Computed values

| Crystal | System | Functional | Remark | Result |
|---|---|---|---|---|
| low-density non-crystalline InGaZnO₄ (mass density 5.53 g/cm³) | O atom (bonded to 2 In and 1 Ga; 3.07 Å from the defect) at an O vacancy holding one H (charge +1; as H on metal; the missing O was bonded to 2 In and 1 Ga; nearest metals In at 2.1 Å, In at 2.2 Å, Ga at 2.9 Å, Zn at 3.8 Å and Zn at 4.1 Å) | LAK on r²SCAN geometries | such values missed their lab check; a learned potential made the glass | ¹⁷O quadrupole coupling constant (C_Q) 4.73 MHz |
| amorphous Ga-Zn oxide (Ga:Zn = 5:1) | O atom (bonded to 3 Ga; 3.94 Å from the defect) at an O vacancy (charge +2; the missing O was bonded to 4 Ga; nearest metals Ga at 1.9 Å, Ga at 2.1 Å, Ga at 2.2 Å, Ga at 2.4 Å and Ga at 3.6 Å) | DFT (r2SCAN) | such values missed their lab check; a learned potential made the glass | ¹⁷O quadrupole coupling constant (C_Q) 5.33 MHz; quadrupole asymmetry parameter η 0.81 |
| In-Ga-Zn oxide (amorphous, 1:3:6 metal atomic ratio) | O atom (bonded to 2 In, 1 Ga and 1 Zn; 3.34 Å from the defect) at an O vacancy holding two H (charge +2; as one H on metal and a hydroxyl; the missing O was bonded to 1 In, 1 Ga and 1 Zn; nearest metals Ga at 2.1 Å, Zn at 2.5 Å, In at 2.7 Å, Zn at 3.3 Å and Ga at 3.5 Å) | LAK on r²SCAN geometries | such values missed their lab check; a learned potential made the glass | ¹⁷O quadrupole coupling constant (C_Q) 4.07 MHz |
| In-Ga-Zn oxide (amorphous, 10:1:1 metal atomic ratio) | O atom (bonded to 2 In and 1 Zn; 3.10 Å from the defect) at interstitial H (charge -1; as a hydroxyl; nearest metals Zn at 2.5 Å, In at 2.6 Å, In at 2.6 Å, In at 3.0 Å and In at 3.3 Å) | LAK on r²SCAN geometries | such values missed their lab check; a learned potential made the glass; it may ionize in a larger cell; metals trap two of the electrons, and in HSE06 such forms are almost never as stable as charge +1 | ¹⁷O quadrupole coupling constant (C_Q) 4.36 MHz |
| In-Ga-Zn oxide (amorphous, 3:1:2 metal atomic ratio) | O atom (bonded to 3 In and 1 Zn; 2.91 Å from the defect) at interstitial H (charge -1; as H on metal; nearest metals Zn at 1.8 Å, In at 1.9 Å, In at 2.8 Å, Zn at 3.1 Å and Ga at 3.3 Å) | HSE06 on r²SCAN geometries | such values missed their lab check; a learned potential made the glass; usually not the lowest form at this charge | ¹⁷O quadrupole coupling constant (C_Q) -3.03 MHz |
| amorphous In-Zn oxide (In:Zn = 1:3) | O atom (bonded to 4 Zn; 2.74 Å from the defect) at interstitial H (charge -1; as H on metal; nearest metals Zn at 1.7 Å, Zn at 1.7 Å, In at 2.6 Å, Zn at 2.8 Å and Zn at 3.0 Å) | DFT (r2SCAN) | such values missed their lab check; a learned potential made the glass; usually not the lowest form at this charge; includes a lasting rearrangement of the glass | ¹⁷O quadrupole coupling constant (C_Q) -2.24 MHz; quadrupole asymmetry parameter η 0.23 |
| In-Ga-Zn oxide (amorphous, 1:1:4 metal atomic ratio) | O atom (bonded to 4 Zn; 3.42 Å from the defect) at interstitial H (charge +1; as a hydroxyl; nearest metals Zn at 2.5 Å, Zn at 2.5 Å, Zn at 2.6 Å, Zn at 2.7 Å and Ga at 3.2 Å) | HSE06 on r²SCAN geometries | such values missed their lab check; a learned potential made the glass | ¹⁷O quadrupole coupling constant (C_Q) 2.57 MHz |
| In-Ga-Zn oxide (amorphous, 1:1:2 metal atomic ratio) | O atom (bonded to 1 In, 1 Ga and 2 Zn; 3.20 Å from the defect) at an O vacancy holding one H (charge +1; as H on metal; the missing O was bonded to 1 In, 1 Ga and 2 Zn; nearest metals In at 2.0 Å, Zn at 2.3 Å, Zn at 2.4 Å, Ga at 2.7 Å and Zn at 3.5 Å) | DFT (r2SCAN) | such values missed their lab check; a learned potential made the glass; includes a lasting rearrangement of the glass | ¹⁷O quadrupole coupling constant (C_Q) 3.10 MHz; quadrupole asymmetry parameter η 0.69 |